Relaxed structures from a DFT study of the ligand transfer F* + HCOOH → HCOO* + HF, which hands HCOO to a top Al atom (originally bonded to 2 O and 2 F) on fluorinated α-Al2O3(0001), with 10.2 F per nm²

They can include metastable forms and reference structures, such as a clean host or a free molecule. Learned potentials proposed many of the starting structures, and made any amorphous part.

A slab (Al56CF28H2O72), relaxed in r2SCAN+rVV10 with the first 42 atoms held:
159
Lattice="12.5758 0 0 -6.2879 10.891 0 0 0 25" pbc="T T F"
F 8.126 1.446 6.001
F 3.639 3.002 6.001
F -0.848 4.56 6
F 7.23 6.113 6.001
F 2.74 7.672 6
F -1.755 9.225 6
F 6.331 10.783 6
Al 0.031 0.167 7.603
Al 8.114 1.724 7.604
Al 3.624 3.28 7.603
Al -0.867 4.836 7.604
Al 7.217 6.391 7.604
Al 2.726 7.947 7.604
Al -1.766 9.503 7.603
F 8.436 0.029 8.319
F 3.944 1.584 8.319
F -0.547 3.14 8.318
F 7.538 4.697 8.318
F 3.046 6.253 8.318
F -1.445 7.808 8.318
F 6.639 9.364 8.318
O 11.106 0.622 8.385
O 1.325 1.072 8.357
O 6.614 2.178 8.385
O 9.409 2.628 8.357
O 2.123 3.734 8.385
O 4.918 4.184 8.357
O -2.368 5.29 8.385
O 0.427 5.74 8.357
O 5.716 6.846 8.385
O -4.065 7.295 8.357
O 1.225 8.402 8.385
O 4.02 8.852 8.357
O -3.267 9.957 8.384
O -0.472 10.407 8.357
Al 5.508 1.033 9.221
Al 1.017 2.589 9.221
Al 9.102 4.145 9.221
Al 4.61 5.701 9.221
Al 0.118 7.257 9.221
Al -4.372 8.813 9.221
Al 3.712 10.369 9.221
Al 2.664 0.472 9.543
Al 10.745 2.025 9.545
Al 6.255 3.581 9.544
Al 1.765 5.137 9.54
Al -2.728 6.692 9.543
Al 5.359 8.25 9.541
Al 0.866 9.807 9.541
O 4.29 0.107 10.467
O 6.815 0.522 10.488
O 9.608 0.899 10.472
O -0.202 1.665 10.47
O 2.321 2.084 10.486
O 5.12 2.454 10.464
O 7.883 3.222 10.469
O 10.406 3.635 10.487
O 0.627 4.012 10.467
O 3.387 4.783 10.459
O 5.917 5.198 10.482
O 8.712 5.567 10.47
O -1.101 6.331 10.468
O 1.422 6.749 10.488
O 4.221 7.127 10.467
O 6.985 7.89 10.469
O -3.068 8.306 10.488
O -0.269 8.678 10.466
O 2.493 9.445 10.469
O 5.018 9.862 10.489
O -4.761 10.235 10.469
Al 0.016 0.011 11.296
Al 8.093 1.567 11.306
Al 3.611 3.128 11.297
Al -0.885 4.673 11.29
Al 7.2 6.23 11.297
Al 2.709 7.79 11.291
Al -1.779 9.346 11.289
Al 5.376 1.033 11.828
Al 0.892 2.583 11.821
Al 8.956 4.137 11.828
Al 4.48 5.702 11.814
Al -0.012 7.251 11.815
Al -4.505 8.811 11.819
Al 3.578 10.368 11.821
O 11.154 0.512 12.633
O 3.858 1.694 12.632
O 6.674 2.062 12.622
O 2.172 3.624 12.631
O 4.689 4.062 12.62
O -2.322 5.178 12.629
O 2.967 6.366 12.646
O 5.764 6.745 12.629
O -1.526 7.914 12.645
O 1.274 8.291 12.628
O -3.22 9.851 12.634
O 8.358 0.135 12.665
O 1.105 0.927 12.655
O 9.188 2.483 12.654
O -0.624 3.248 12.652
O 7.448 4.802 12.662
O 0.205 5.597 12.654
O 8.289 7.153 12.65
O 3.799 8.712 12.653
O 6.562 9.474 12.657
O -0.694 10.261 12.653
Al 2.75 0.581 13.587
Al 10.808 2.123 13.576
Al 6.286 3.663 13.616
Al 1.842 5.227 13.568
Al -2.664 6.789 13.567
Al 5.425 8.349 13.582
Al 0.933 9.905 13.581
Al 12.465 0.008 13.889
Al 7.941 1.559 13.908
Al 3.507 3.114 13.897
Al -1.013 4.663 13.881
Al 7.067 6.226 13.888
Al 2.587 7.781 13.88
Al -1.916 9.346 13.878
O 2.375 1.979 14.734
F 5.077 2.651 14.663
O 10.46 3.529 14.737
O 5.965 5.109 14.749
O 1.483 6.637 14.736
O -3.006 8.192 14.732
O 5.066 9.759 14.743
O 6.859 0.404 14.767
F 9.531 1.008 14.817
O -0.423 1.52 14.765
O 7.673 3.081 14.771
F 0.549 4.125 14.812
O 3.167 4.637 14.758
F 8.642 5.686 14.805
O -1.327 6.175 14.765
F 4.148 7.237 14.801
O 6.772 7.749 14.767
F -0.333 8.745 14.767
O 2.269 9.285 14.768
F -4.842 10.345 14.822
O -2.212 10.85 14.78
Al 0.875 2.431 15.503
Al 8.959 3.991 15.507
Al 4.458 5.532 15.519
Al -0.026 7.084 15.465
Al -4.507 8.655 15.501
Al 3.557 10.208 15.502
Al 5.399 0.632 15.751
O -0.684 10.094 16.95
F 5.219 1.756 16.961
F 0.853 2.679 17.117
F 8.974 4.273 17.116
F 4.404 5.841 17.121
F -0.039 7.259 17.118
F -4.438 8.914 17.116
F 3.478 10.44 17.119
C -0.746 10.122 18.191
H -0.365 8.299 18.319
H 5.33 0.15 18.739
O -0.563 9.076 18.909

A slab (Al56CF28H2O72), relaxed in r2SCAN+rVV10 with the first 42 atoms held:
159
Lattice="12.5758 0 0 -6.2879 10.891 0 0 0 25" pbc="T T F"
F 8.126 1.446 6.001
F 3.639 3.002 6.001
F -0.848 4.56 6
F 7.23 6.113 6.001
F 2.74 7.672 6
F -1.755 9.225 6
F 6.331 10.783 6
Al 0.031 0.167 7.603
Al 8.114 1.724 7.604
Al 3.624 3.28 7.603
Al -0.867 4.836 7.604
Al 7.217 6.391 7.604
Al 2.726 7.947 7.604
Al -1.766 9.503 7.603
F 8.436 0.029 8.319
F 3.944 1.584 8.319
F -0.547 3.14 8.318
F 7.538 4.697 8.318
F 3.046 6.253 8.318
F -1.445 7.808 8.318
F 6.639 9.364 8.318
O 11.106 0.622 8.385
O 1.325 1.072 8.357
O 6.614 2.178 8.385
O 9.409 2.628 8.357
O 2.123 3.734 8.385
O 4.918 4.184 8.357
O -2.368 5.29 8.385
O 0.427 5.74 8.357
O 5.716 6.846 8.385
O -4.065 7.295 8.357
O 1.225 8.402 8.385
O 4.02 8.852 8.357
O -3.267 9.957 8.384
O -0.472 10.407 8.357
Al 5.508 1.033 9.221
Al 1.017 2.589 9.221
Al 9.102 4.145 9.221
Al 4.61 5.701 9.221
Al 0.118 7.257 9.221
Al -4.372 8.813 9.221
Al 3.712 10.369 9.221
Al 2.663 0.472 9.542
Al 10.744 2.024 9.546
Al 6.256 3.581 9.545
Al 1.765 5.137 9.54
Al -2.728 6.691 9.542
Al 5.359 8.25 9.542
Al 0.867 9.808 9.541
O 4.289 0.108 10.464
O 6.815 0.523 10.489
O 9.607 0.898 10.474
O -0.203 1.664 10.471
O 2.32 2.085 10.486
O 5.121 2.455 10.464
O 7.881 3.222 10.472
O 10.405 3.634 10.487
O 0.626 4.011 10.466
O 3.387 4.784 10.457
O 5.918 5.2 10.483
O 8.712 5.567 10.471
O -1.101 6.331 10.467
O 1.422 6.749 10.487
O 4.223 7.127 10.468
O 6.985 7.889 10.471
O -3.068 8.305 10.486
O -0.268 8.677 10.463
O 2.493 9.445 10.47
O 5.018 9.861 10.489
O -4.763 10.235 10.468
Al 0.015 0.011 11.295
Al 8.092 1.567 11.315
Al 3.612 3.13 11.296
Al -0.886 4.673 11.291
Al 7.201 6.228 11.3
Al 2.71 7.79 11.291
Al -1.777 9.345 11.281
Al 5.377 1.034 11.827
Al 0.891 2.585 11.821
Al 8.955 4.134 11.83
Al 4.483 5.704 11.815
Al -0.01 7.249 11.813
Al -4.506 8.81 11.817
Al 3.574 10.367 11.823
O 11.151 0.51 12.633
O 3.859 1.702 12.623
O 6.671 2.057 12.632
O 2.171 3.626 12.631
O 4.69 4.067 12.618
O -2.322 5.176 12.628
O 2.968 6.367 12.644
O 5.768 6.748 12.635
O -1.525 7.914 12.637
O 1.275 8.289 12.625
O -3.224 9.852 12.627
O -0.693 10.26 12.645
O 8.353 0.132 12.673
O 1.104 0.925 12.656
O 9.185 2.48 12.657
O -0.625 3.246 12.653
O 7.447 4.801 12.666
O 0.204 5.594 12.651
O 8.29 7.154 12.655
O 3.799 8.712 12.653
O 6.565 9.472 12.664
Al 2.756 0.591 13.57
Al 10.803 2.123 13.575
Al 6.283 3.662 13.626
Al 1.841 5.229 13.566
Al -2.655 6.786 13.561
Al 5.422 8.348 13.584
Al 0.93 9.895 13.585
Al 12.46 0.008 13.888
Al 7.925 1.547 13.926
Al 3.508 3.118 13.898
Al -1.012 4.663 13.884
Al 7.071 6.225 13.892
Al 2.586 7.778 13.88
Al -1.912 9.351 13.862
O 2.371 1.98 14.726
F 5.07 2.673 14.666
O 10.458 3.528 14.736
O 1.48 6.635 14.731
O -2.994 8.194 14.724
O 5.066 9.756 14.744
O -2.22 10.86 14.749
O 6.848 0.379 14.787
F 9.523 1.002 14.826
O -0.428 1.519 14.763
O 7.671 3.078 14.776
F 0.546 4.121 14.819
O 3.164 4.64 14.759
O 5.967 5.114 14.754
F 8.643 5.686 14.808
O -1.322 6.178 14.76
F 4.152 7.239 14.797
O 6.778 7.749 14.784
F -0.332 8.757 14.756
O 2.271 9.279 14.77
F -4.855 10.34 14.853
Al 0.873 2.428 15.5
Al 8.958 3.989 15.51
Al 4.457 5.532 15.521
Al -0.023 7.085 15.479
Al -4.49 8.662 15.473
Al 3.556 10.202 15.507
Al 5.386 0.563 15.781
F 5.294 1.72 16.957
O -1.02 10.03 16.96
F 0.855 2.636 17.119
F 8.981 4.284 17.116
F 4.406 5.862 17.12
F -0.055 7.359 17.099
F -4.281 8.901 17.107
F 3.509 10.425 17.126
H -2.863 9.027 18.033
C -1.04 9.566 18.104
O -2.077 9.029 18.638
H -0.163 9.575 18.751

A slab (Al56CF27HO72), relaxed in r2SCAN+rVV10 with the first 42 atoms held:
157
Lattice="12.5758 0 0 -6.2879 10.891 0 0 0 25" pbc="T T F"
F 8.126 1.446 6.001
F 3.639 3.002 6.001
F -0.848 4.56 6
F 7.23 6.113 6.001
F 2.74 7.672 6
F -1.755 9.225 6
F 6.331 10.783 6
Al 0.031 0.167 7.603
Al 8.114 1.724 7.604
Al 3.624 3.28 7.603
Al -0.867 4.836 7.604
Al 7.217 6.391 7.604
Al 2.726 7.947 7.604
Al -1.766 9.503 7.603
F 8.436 0.029 8.319
F 3.944 1.584 8.319
F -0.547 3.14 8.318
F 7.538 4.697 8.318
F 3.046 6.253 8.318
F -1.445 7.808 8.318
F 6.639 9.364 8.318
O 11.106 0.622 8.385
O 1.325 1.072 8.357
O 6.614 2.178 8.385
O 9.409 2.628 8.357
O 2.123 3.734 8.385
O 4.918 4.184 8.357
O -2.368 5.29 8.385
O 0.427 5.74 8.357
O 5.716 6.846 8.385
O -4.065 7.295 8.357
O 1.225 8.402 8.385
O 4.02 8.852 8.357
O -3.267 9.957 8.384
O -0.472 10.407 8.357
Al 5.508 1.033 9.221
Al 1.017 2.589 9.221
Al 9.102 4.145 9.221
Al 4.61 5.701 9.221
Al 0.118 7.257 9.221
Al -4.372 8.813 9.221
Al 3.712 10.369 9.221
Al 2.663 0.473 9.542
Al 10.744 2.024 9.546
Al 6.255 3.58 9.547
Al 1.766 5.136 9.54
Al -2.729 6.691 9.542
Al 5.359 8.25 9.541
Al 0.868 9.809 9.539
O 4.287 0.11 10.461
O 6.816 0.523 10.487
O 9.608 0.899 10.473
O -0.202 1.665 10.471
O 2.321 2.085 10.489
O 5.119 2.454 10.468
O 7.882 3.221 10.472
O 10.406 3.635 10.489
O 0.628 4.012 10.47
O 3.386 4.784 10.46
O 5.918 5.199 10.481
O 8.713 5.566 10.472
O -1.1 6.328 10.468
O 1.422 6.748 10.487
O 4.221 7.127 10.467
O 6.985 7.89 10.468
O -3.067 8.306 10.484
O -0.268 8.676 10.461
O 2.493 9.445 10.468
O 5.018 9.862 10.489
O -4.762 10.236 10.468
Al 0.018 0.012 11.297
Al 8.093 1.567 11.313
Al 3.611 3.13 11.305
Al -0.885 4.669 11.293
Al 7.199 6.229 11.297
Al 2.709 7.79 11.289
Al -1.777 9.349 11.273
Al 5.374 1.037 11.83
Al 0.895 2.581 11.825
Al 8.954 4.135 11.832
Al 4.481 5.702 11.815
Al -0.012 7.248 11.808
Al -4.507 8.812 11.816
Al 3.581 10.368 11.819
O 11.154 0.513 12.635
O 3.861 1.691 12.644
O 6.672 2.057 12.633
O 2.174 3.621 12.637
O 4.689 4.066 12.618
O -2.32 5.177 12.636
O 5.765 6.746 12.628
O 8.289 7.154 12.646
O -1.533 7.905 12.63
O 1.28 8.283 12.619
O -3.226 9.855 12.63
O -0.698 10.261 12.633
O 8.359 0.134 12.664
O 1.107 0.927 12.661
O 9.187 2.482 12.659
O -0.623 3.249 12.654
O 7.446 4.801 12.666
O 0.206 5.601 12.663
O 2.965 6.364 12.651
O 3.801 8.711 12.651
O 6.562 9.476 12.655
Al 2.757 0.58 13.605
Al 10.806 2.123 13.578
Al 6.281 3.662 13.633
Al 1.844 5.223 13.574
Al -2.668 6.784 13.561
Al 5.429 8.35 13.581
Al 0.935 9.898 13.559
Al -1.926 9.342 13.846
Al 12.467 0.01 13.889
Al 7.927 1.551 13.925
Al 3.515 3.112 13.911
Al -1.008 4.663 13.888
Al 7.068 6.227 13.886
Al 2.596 7.777 13.877
O 2.378 1.975 14.745
F 5.076 2.699 14.676
O 10.463 3.53 14.741
O -2.995 8.185 14.727
F -0.317 8.757 14.665
O 5.068 9.759 14.742
O 6.863 0.37 14.773
F 9.528 1.003 14.824
O -0.422 1.521 14.769
O 7.676 3.078 14.779
F 0.554 4.125 14.809
O 3.164 4.643 14.761
O 5.971 5.12 14.755
F 8.648 5.687 14.798
O -1.317 6.177 14.784
O 1.484 6.641 14.757
F 4.152 7.238 14.8
O 6.779 7.753 14.761
O 2.269 9.275 14.764
F -4.837 10.342 14.825
O -2.203 10.815 14.796
Al -0.03 7.136 15.423
Al 0.877 2.43 15.509
Al 8.959 3.991 15.511
Al 4.462 5.53 15.523
Al -4.497 8.651 15.498
Al 3.556 10.201 15.499
Al 5.434 0.45 15.824
F 5.264 1.626 16.958
O -0.635 9.889 16.959
F 0.836 2.716 17.116
F 8.988 4.306 17.113
F 4.389 5.855 17.122
O -0.12 7.715 17.087
F -4.421 8.88 17.115
F 3.465 10.4 17.12
C -0.372 8.863 17.595
H -0.348 8.903 18.688

A slab (Al56CF28H2O72), relaxed in r2SCAN+rVV10 with the first 42 atoms held:
159
Lattice="12.5758 0 0 -6.2879 10.891 0 0 0 25" pbc="T T F"
F 8.126 1.446 6.001
F 3.639 3.002 6.001
F -0.848 4.56 6
F 7.23 6.113 6.001
F 2.74 7.672 6
F -1.755 9.225 6
F 6.331 10.783 6
Al 0.031 0.167 7.603
Al 8.114 1.724 7.604
Al 3.624 3.28 7.603
Al -0.867 4.836 7.604
Al 7.217 6.391 7.604
Al 2.726 7.947 7.604
Al -1.766 9.503 7.603
F 8.436 0.029 8.319
F 3.944 1.584 8.319
F -0.547 3.14 8.318
F 7.538 4.697 8.318
F 3.046 6.253 8.318
F -1.445 7.808 8.318
F 6.639 9.364 8.318
O 11.106 0.622 8.385
O 1.325 1.072 8.357
O 6.614 2.178 8.385
O 9.409 2.628 8.357
O 2.123 3.734 8.385
O 4.918 4.184 8.357
O -2.368 5.29 8.385
O 0.427 5.74 8.357
O 5.716 6.846 8.385
O -4.065 7.295 8.357
O 1.225 8.402 8.385
O 4.02 8.852 8.357
O -3.267 9.957 8.384
O -0.472 10.407 8.357
Al 5.508 1.033 9.221
Al 1.017 2.589 9.221
Al 9.102 4.145 9.221
Al 4.61 5.701 9.221
Al 0.118 7.257 9.221
Al -4.372 8.813 9.221
Al 3.712 10.369 9.221
Al 2.664 0.471 9.542
Al 10.745 2.025 9.544
Al 6.255 3.581 9.544
Al 1.765 5.137 9.541
Al -2.728 6.692 9.543
Al 5.358 8.249 9.542
Al 0.867 9.807 9.541
O 4.29 0.108 10.466
O 6.815 0.523 10.487
O 9.608 0.899 10.471
O -0.203 1.665 10.47
O 2.32 2.084 10.486
O 5.12 2.455 10.464
O 7.883 3.223 10.468
O 10.406 3.636 10.488
O 0.627 4.012 10.467
O 3.388 4.782 10.461
O 5.917 5.197 10.484
O 8.712 5.567 10.47
O -1.101 6.332 10.467
O 1.423 6.749 10.488
O 4.221 7.126 10.468
O 6.985 7.89 10.47
O -3.068 8.306 10.488
O -0.269 8.679 10.465
O 2.494 9.445 10.469
O 5.018 9.861 10.489
O -4.762 10.235 10.468
Al 0.016 0.011 11.295
Al 8.094 1.567 11.303
Al 3.61 3.126 11.295
Al -0.885 4.674 11.292
Al 7.2 6.23 11.299
Al 2.709 7.79 11.293
Al -1.779 9.345 11.289
Al 5.376 1.033 11.826
Al 0.89 2.585 11.82
Al 8.958 4.139 11.827
Al 4.48 5.701 11.816
Al -0.011 7.252 11.816
Al -4.505 8.81 11.819
Al 3.578 10.367 11.821
O 11.153 0.513 12.633
O 3.858 1.695 12.631
O 6.673 2.063 12.621
O 2.171 3.624 12.631
O 4.69 4.058 12.626
O -2.323 5.179 12.63
O 2.968 6.365 12.649
O 5.764 6.743 12.632
O -1.528 7.917 12.64
O 1.277 8.291 12.624
O -3.22 9.852 12.632
O 8.357 0.135 12.663
O 1.104 0.929 12.653
O 9.188 2.483 12.654
O -0.624 3.249 12.653
O 7.449 4.801 12.663
O 0.205 5.596 12.652
O 8.289 7.153 12.652
O 3.8 8.711 12.654
O 6.562 9.475 12.657
O -0.694 10.265 12.652
Al 2.745 0.581 13.58
Al 10.81 2.125 13.576
Al 6.29 3.662 13.613
Al 1.839 5.23 13.572
Al -2.659 6.792 13.569
Al 5.426 8.349 13.581
Al 0.931 9.901 13.582
Al 12.463 0.008 13.889
Al 7.948 1.561 13.901
Al 3.504 3.113 13.893
Al -1.012 4.67 13.885
Al 7.068 6.224 13.89
Al 2.583 7.78 13.884
Al -1.913 9.347 13.878
O 2.375 1.978 14.732
F 5.074 2.626 14.679
O 10.459 3.532 14.737
O 5.963 5.103 14.748
O 1.477 6.638 14.734
O -3.007 8.197 14.731
F -0.328 8.757 14.746
O 5.066 9.758 14.743
O 6.863 0.412 14.766
F 9.533 1.011 14.813
O -0.423 1.521 14.765
O 7.671 3.078 14.77
F 0.548 4.123 14.815
O 3.167 4.633 14.76
F 8.638 5.684 14.813
O -1.323 6.184 14.762
F 4.145 7.235 14.809
O 6.771 7.747 14.768
O 2.27 9.289 14.766
F -4.842 10.347 14.818
O -2.217 10.858 14.773
Al 0.875 2.431 15.503
Al 8.957 3.989 15.508
Al 4.457 5.533 15.518
Al -0.026 7.093 15.493
Al -4.507 8.657 15.501
Al 3.557 10.21 15.502
Al 5.396 0.65 15.718
O -0.716 10.115 16.926
F 5.234 1.771 16.978
F 0.872 2.663 17.119
F 8.952 4.242 17.121
F 4.419 5.803 17.127
F -0.044 7.326 17.116
F -4.445 8.928 17.113
F 3.481 10.457 17.117
C -0.736 10.054 18.167
H 5.306 0.993 18.397
H -0.618 9.087 18.656
O 5.403 0.169 18.953
